| Formula | System | Method | Remark | C 1s BE shift from C bound to 2 H, C and Al in gas-phase TEAl [eV] |
|---|---|---|---|---|
| bare (-111) surface of monoclinic ZrO2 | C atom (bonded to 2 H, C and Al; C-C 1.54 Å, C-Al 1.98 Å) of intact adsorbed AlEt3, surface coverage 0.75 nm⁻² | PBEsol ΔSCF on r²SCAN+rVV10 geometries | not checked against measurements | -1.35 |